At the LAK level, ScTa2Ru3 in P4/mmm shows an atomic volume of 16.6 Å^3/atom.

At the TASK level, rhombohedral tricalcium silicate in R3m (-2.4% equibiaxial strain in (10-10)) shows a calculated VBM–CBM gap of 5.48 eV.

According to TM, InPSi in R3m (remark: doubtful: it includes the strain energy of another functional's geometry) has a formation energy from the elements of -0.05 eV atom⁻¹.

According to vdW-DF-cx, AcAgOTe in P4/nmm has an atomic volume of 22.8 Å^3/atom.

According to r²SCAN, BaAuIn3 in I4mm (+2% biaxial strain in the (110) plane) (remark: without LO-TO splitting) has a highest-frequency Γ mode without LO–TO splitting of 138 cm⁻¹.

According to r²SCAN, Mg3Ir2Cu in Cmmm has an atomic volume of 14.8 Å^3/atom.

According to PBEsol, BCuOSe in Cc has a formation energy from the elements of -0.81 eV atom⁻¹.

According to SevenNet-l3i5 (machine-learned potential), Ta8SiC3 in P-3m1 has a formation energy from the elements of -0.39 eV atom⁻¹.

At the HSE06 level, AsGa2InN2 in P3m1 shows an atomic volume of 16.2 Å^3/atom.

At the r²SCAN level, MoPdGa in P-6m2 shows a formation energy from the elements of -0.07 eV atom⁻¹.

According to r²SCAN, RuTi3 in Immm has a formation energy from the elements of -0.44 eV atom⁻¹.

At the DSH level, GePd2S8Si in P-1 shows a calculated VBM–CBM gap of 1.18 eV.

At the r²SCAN level, NScSnZr in P-6m2 shows a ρ(300 K) of 27.5 micro-ohm cm.

At the evGW@r2SCAN level, Be2SSe3Sn2 in P3m1 shows a calculated E_g^dir of 1.180 eV.

At the HISS level, Ge3O8Sn in R-3 shows an atomic volume of 8.9 Å^3/atom.

At the rVV10 level, BrCl in Cmcm (+1% biaxial strain in the (100) plane) (remark: doubtful: it relaxed to a cell whose proportions differ from the given one's by over 8%) shows an atomic volume of 28.7 Å^3/atom.

According to HSE06, AgY6Zn in I4/mmm has a calculated VBM–CBM gap of 0.00 eV.

According to PET-MAD-S 1.6 (machine-learned potential), Al6AsP3Sb2 in P3m1 has a frequency of the lowest Γ-point optical mode (negative values denote imaginary frequencies) of 42.61 cm⁻¹, a κ_l,avg (300 K) of 24.80 W/mK, a basal-plane (⊥ c) lattice thermal conductivity at room temperature of 31.52 W/mK, a phonon thermal conductivity along the c-axis at room temperature of 11.37 W/mK and a mean κ_lat of the monoisotopic crystal at room temperature of 24.97 W/mK.

At the optPBE-vdW level, B2Cu2SSe3 in C2 shows a formation energy from the elements of -0.19 eV atom⁻¹.

At the r²SCAN level, VMoTaO6 in P42nm (remark: not the ground state) shows a density of 7.033 g/cm³, a mean nearest-neighbour distance of 1.984 Å, a length of lattice vector a of 4.666 Å, a length of lattice vector c of 9.194 Å and an average Mo-site bond length (6 nearest neighbors) of 2.029 Å.

At the HSE06 level, Ca3GeO in Imma (+1.5% equibiaxial strain in (001)) (remark: without LO-TO splitting) shows a highest-frequency Γ mode without LO–TO splitting of 374 cm⁻¹.

According to HSE06, Ca2Pd3Cu in R-3m has an atomic volume of 18.6 Å^3/atom.

At the rev-vdW-DF2 level, platinum disulfide (PtS2) in P63mc shows a calculated E_g^dir of 0.936 eV.

According to PBEsol, CdZn3Te4 in Amm2 (remark: doubtful) has a static dielectric constant of 11.8.